Simulation summary

According to HSE, Al replacing Zn (site 1 of 2) in Mg2Hg3Zn2Te7 (space group #1) (site fraction 1/4) has a computed widest gap near the Fermi level of 1.135 eV and a computed gap between filled and empty levels of 0.000 eV.
At the HSE12+SOC level, Se substituting for S (site 1 of 2) in SnS (space group P4/m) (1 in 16) shows a computed widest gap near the Fermi level of 0.944 eV and a computed gap between filled and empty levels of 0.944 eV. Experimentally, undoped SnS (orthorhombic, Pnma) has a band gap of 1.1 eV (approximate).
At the r²SCAN level, Ni replacing Rh (next to 1 As, 2 Rh and 5 Sn) in Rh4Sn3As (space group #6) (site fraction 1/16) shows a substitution energy of 0.55 eV.
According to GGA-PBEsol, Sr3Ga3Ge2TaO14 (space group P321) has a computed widest gap near the Fermi level of 3.557 eV and a computed gap between filled and empty levels of 3.557 eV.
According to GGA-PBEsol, Sr2Pt2Al3 (space group #12) has an energy of formation of -0.81 eV per atom.
According to PET-OMAD-S (machine-learned potential), a neutral Zr interstitial in Ca2ZrPd9 (space group P4/mmm) (24-atom cell, from the pure elements) (remark: doubtful: the cell, or its vacuum, may be too small for this result) has a defect formation energy of 1.89 eV.
According to HSE, a (100) slab of BeZnGe2As4 (space group #82) (11.0-Å-thick slab) has a computed smallest direct gap of 1.435 eV.
According to HISS, a (010) slab of Sr2PdAg (space group #11) (9.2-Å-thick slab) has a density of states within about 0.2 eV of the Fermi level of 0.524 states/eV per atom.
According to LDA, a (010) slab of Mg3ZnO4 (space group #8) (8.2-Å-thick slab) has an electron affinity of 3.43 eV.
According to optB88-vdW, a (010) slab of strontium disulfide (SrS2) (space group #15) (9.0-Å-thick slab) has an ionization potential of 4.45 eV.
At the r²SCAN level, a neutral vacant Ga site in Y3GaN (space group #221) (supercell size: 40 atoms) shows a mean outward shift of the defect site's first shell of neighbours of 0.049 Å and a largest shift of a host atom of 0.049 Å.
According to GGA-PBEsol, a neutral Ti vacancy in BaPbTi2O6 (space group Amm2) (30-atom cell, from the pure elements) has a defect formation energy of 12.98 eV.